Simulation summary

Q: What does r2SCAN on r2SCAN+rVV10 geometries give for a surface Cu atom (bonded to H and 9 Cu; level with the adsorbate-free surface's top heavy atom; one of 6 alike) beside the adsorbed product of the step SiH3* → SiH2* + H* (earlier: SiH4 dissociates at its bond to H) on pristine copper (111) substrate (coverage 1.14 per nm²) (remark: the product may have lower forms)?
A: The Q_Bader of Cu (ground state) is 0.09 e, the Cu Bader charge (core-hole state, incl. hole charge) is 0.57 e and the initial-state ΔBE(Cu 2p3/2) range across like atoms (max − min) is 0.08 eV.